First-principles data

[HSE06 hybrid DFT] Ta2Si (I4/mcm) (remark: without LO-TO splitting): maximum zone-center phonon frequency (no LO-TO splitting) = 440 1/cm
[optB88-vdW] orthorhombic BiNa2Cs (Pmmn), 6 GPa (remark: doubtful: the result may have an error that comes from the set-up or the analysis; without LO-TO splitting): maximum zone-center phonon frequency (no LO-TO splitting) = 172 1/cm
[r2SCAN meta-GGA] tetragonal Hg2LiBSe4 (I-4) (remark: without LO-TO splitting): maximum zone-center phonon frequency (no LO-TO splitting) = 559 1/cm
[SevenNet-l3i5 (machine-learned potential)] tetragonal ZnTi4 (I4/mmm) (remark: without LO-TO splitting): maximum zone-center phonon frequency (no LO-TO splitting) = 200 1/cm
[PET-OMat-S (machine-learned potential)] rhombohedral NaAsTe2 (R-3m) (remark: without LO-TO splitting): maximum zone-center phonon frequency (no LO-TO splitting) = 180 1/cm
[DFT (PBEsol)] AgF (P63/mmc), +2.4% biaxial strain in the (0001) plane (remark: without LO-TO splitting): maximum zone-center phonon frequency (no LO-TO splitting) = 319 1/cm
[r2SCAN meta-GGA] hexagonal Ti2Hf (P6/mmm) (remark: without LO-TO splitting): maximum zone-center phonon frequency (no LO-TO splitting) = 181 1/cm
[DFT (PBEsol)] hexagonal LaRbO2 (P63/mmc) (remark: without LO-TO splitting): maximum zone-center phonon frequency (no LO-TO splitting) = 428 1/cm
[r2SCAN meta-GGA] monoclinic Y4PAsBiSb (P2/m) (remark: without LO-TO splitting): maximum zone-center phonon frequency (no LO-TO splitting) = 249 1/cm
[PET-MAD-S 1.6 (machine-learned potential)] triclinic HgCd5S4Te2 (P1) (remark: without LO-TO splitting): maximum zone-center phonon frequency (no LO-TO splitting) = 278 1/cm
[DFT (PBEsol)] orthorhombic Zn2BeS3 (Imm2) (remark: without LO-TO splitting): maximum zone-center phonon frequency (no LO-TO splitting) = 545 1/cm
[r2SCAN meta-GGA] rhombohedral GaIn4P2Sb3 (R3m), -1% equibiaxial strain in (0001) (remark: without LO-TO splitting): maximum zone-center phonon frequency (no LO-TO splitting) = 338 1/cm